- rutile-type TiO2 with 1 Sc on the Ti sublattice and 1 Cl on the O sublattice per 16-formula-unit cell, most stable of the configurations tested, unstressed, monoclinic Cm, axes as in ideal rutile with a ≤ b: r2SCAN+rVV10 (remark: not checked against measurements; the rutile cell can't hold a distortion that may lower it) lattice parameter along the a axis 4.648 Å, b lattice parameter 4.648 Å, lattice parameter c 2.983 Å, V_cell/Z 32.20 Å3, largest absolute difference between a cell angle and 90° 2.3 deg
- hydroxylated α-cristobalite SiO2(101) (single silanols, 4.9 OH/nm²), band of the O-H stretch of hydrogen-bonded OH bonded to Si (2 modes per cell) at the reacting site before the step Hf-O-H* + ZnEt2 → Hf-O-ZnEt* + C2H6 (earlier: HfCl4 binds at O-H and loses Cl as HCl, then H2O replaces the grafted group's Cl with OH, releasing HCl (three times)), computational cell 1.6 nm² in area: r2SCAN+rVV10 average length of the stretching bonds 0.983 Å, Cartesian spring constant between the bonded atoms along the internuclear axis 39.5 eV/Å², d(H···O) 1.77 Å
- aqueous conversion of [Cr(C4H5O6)(H2O)4]²⁺ (octahedral, quartet, ligand bound by 1 alcohol OH and 1 carboxyl O, protonated at alcohol O, carboxyl O and coordinated alcohol O) to [Cr(C4H5O6)(H2O)5]²⁺ (octahedral, quartet, ligand bound by 1 carboxyl O, protonated at alcohol O ×2 and carboxyl O), balanced by liquid water; ligand, in any protonation state: L-tartrate: r2SCAN-D4/SMD//B3LYP-D4 with no outer waters (remark: not checked against measurements) standard Gibbs energy change (ΔG°, 25 °C) -5.4 kJ/mol
- gaseous WBr3, name: tungsten tribromide: G0W0@ωB97X-D3(BJ)//ωB97X-D3(BJ) (remark: not checked against measurements) binding energy of the occupied level numbered 7 from the HOMO, degenerate sets counted once 12.6 eV, binding energy of the occupied level numbered 8 from the HOMO, degenerate sets counted once 12.9 eV, binding energy of the occupied level numbered 9 from the HOMO, degenerate sets counted once 13.6 eV, binding energy of the occupied level numbered 10 from the HOMO, degenerate sets counted once 24.2 eV